Simulation summary

Formula & Space group & System & Method & Remark & Result \\
\hline
amorphous phase of InGaZnO4 (270 K/ps quench) & - & Zn atom (bonded to 5 O; to 6 O without the defect; 3.58 Å from the defect) at an O vacancy (charge +2; the missing O was bonded to 3 In and 1 Zn; nearest metals In at 1.8 Å, Zn at 2.2 Å, In at 2.4 Å, In at 2.6 Å and Zn at 3.3 Å) & HSE06 on r2SCAN geometries & such values missed their lab check; a learned potential made the glass; includes a lasting rearrangement of the glass & quadrupole coupling C_Q of ⁶⁷Zn -17.3 MHz \\
fragmentation of gas-phase CF3CF=CH2 into neutral CF3CFCH and the atomic hydrogen anion upon electron capture & - & parent molecule: 2,3,3,3-tetrafluoropropene & CCSD(T)//ωB97X-D3(BJ) & not checked against measurements & thermochemical threshold energy at 0 K 4.21 eV \\
alpha-Al2O3 & R-3c & interstitial H, charge +1, no free-carrier scattering, averaged over directions & PBEsol (partly with r2SCAN force constants) + T-matrix and Boltzmann transport & the same calculation in r2SCAN missed its lab check on dopants that give free carriers; the defect's scattering is probably a little low & threshold defect concentration (lowering the lattice thermal conductivity at 300 K by 10%) 1.4e+20 cm⁻³ \\
amorphous SiO2 with 4.1 OH per nm² & - & reaction O-H* + Ru(EtCp)2 → O-Ru(EtCp)* + EtCpH (Ru(EtCp)2 = bis(ethylcyclopentadienyl)ruthenium) at a full inhibitor layer of CF3COOH (bound by CF3COOH + OH* → C2O2F3* + H2O; 3.4 per nm²), less one molecule per cell,, 1.45 nm² cell & rev-vdW-DF2//r2SCAN+rVV10 & not checked against measurements; an unconfirmed saddle; one patch of a glass that a learned potential made; the slab has a lower form & transition-state energy (relative to the separated reactants) 1.86 eV; activation barrier (from the adsorbed state) 2.58 eV \\